Calculated properties

Compound, System, Functional, Remark, Quadrupole coupling C_Q of ¹⁷O [MHz]
melt-quenched amorphous InGaZnO4 (quench rate 270 K/ps), "O atom (bonded to 1 In, 1 Ga and 2 Zn; 3.86 Å from the defect) at interstitial H (charge -1; as H on metal; nearest metals Zn at 1.7 Å, In at 2.0 Å, Zn at 2.1 Å, Ga at 2.7 Å and Ga at 3.4 Å)", LAK on r2SCAN geometries, such values missed their lab check; a learned potential made the glass; usually not the lowest form at this charge, -2.05